m-HfO$_{2}$(010) between two W(110) contacts (5.6 extra O/nm²), Hf atom (bonded to 6 O at 1.96 to 2.61 Å; 2.8 Å from the defect's centre; 2.8 Å into the monoclinic HfO2(010) from the electrode's outer plane) at an O vacancy (3.9 Å into the monoclinic HfO2(010) from the electrode's outer plane) in a stack by r2SCAN ΔSCF (remark: atoms' shifts narrowly missed their lab check; one small model of the interface; includes a wider rearrangement of the stack; without the defect, a final state screened by an electron from the metal, up to 1 eV under the poorly screened one; a final state screened by an electron from the metal, up to 1 eV under the poorly screened one; the frozen core made Hf's shifts 21% too large in test molecules) -> core-level Hf 4f binding-energy shift (relative to the same atom without the defect) -1.07 eV
AlN(10-10), with one NH2 on each top Al and one H on each top N, reaction N-AlMeCl* + N → N-AlCl(CH2)* + NH (hydrogen abstraction by a radical; following N-H* + AlMe2Cl → N-AlMeCl* + CH4; the grafted Al is bonded to one N and one NH2 of the surface), 0.93 nm² cell by HSE06-D3(BJ)//r2SCAN+rVV10 -> calculated gap of the thin slab with its surface states (before the step) 4.94 eV, highest occupied level of the slab (before the step, relative to vacuum) -6.44 eV, lowest unoccupied level of the slab (before the step, relative to vacuum) -1.50 eV, calculated gap of the thin slab with its surface states (after the step, with any gaseous product gone) 3.68 eV, highest occupied level of the slab (after the step, with any gaseous product gone, relative to vacuum) -6.13 eV, lowest unoccupied level of the slab (after the step, with any gaseous product gone, relative to vacuum) -2.45 eV